Calculations on the V_Sb^{0} defect (site 3 of 3) in BiSb3SeTe5 [Cm, No. 8] (relative to the pure elements, supercell of 30 atoms) with vdW-DF-C09 (remark: doubtful: it includes the strain energy of another functional's geometry) yield a formation enthalpy of 1.54 eV.
Calculations on the V_Te^{0} defect (site 2 of 4) in MoSe4Te4W3 [Pm, No. 6] (relative to the pure elements, supercell of 24 atoms) with rVV10 yield a formation enthalpy of 2.54 eV.
With PET-OMAD-S (machine-learned potential), we obtain for the V_P^{0} defect (site 2 of 6) in AsGa3In4P6 [Cm, No. 8] (relative to the pure elements, supercell of 28 atoms) a formation enthalpy of 2.46 eV.
Calculations on a neutral B vacancy (site 2 of 2) in ScVB4 [Pmmm] (24-atom cell, from the pure elements) with DFT-LDA (remark: doubtful: it includes the strain energy of another functional's geometry) yield a formation enthalpy of 3.32 eV.
With DFT (PBE), we obtain for the O_i^{0} defect in Cu2Mg [Fd-3m, No. 227] (Mg-rich environment, 24 atoms per supercell) a formation enthalpy of -1.92 eV.
With SevenNet-0 (machine-learned potential), we obtain for the V_N^{0} defect (site 3 of 4) in GeIn6N8Zn [P3m1, No. 156] (relative to the pure elements, supercell of 32 atoms) a formation enthalpy of 0.95 eV.
Calculations on the Zr_Ti^{0} defect in N2TiZr [R-3m, No. 166] (relative to the pure elements, supercell of 28 atoms) with r2SCAN meta-GGA yield a formation enthalpy of 0.09 eV.
Calculations on the V_Si^{0} defect in GeO4Si [Cmmm, No. 65] (relative to the pure elements, supercell of 24 atoms) with PBE+D3(BJ) (remark: doubtful: it includes the strain energy of another functional's geometry) yield a formation enthalpy of 14.22 eV.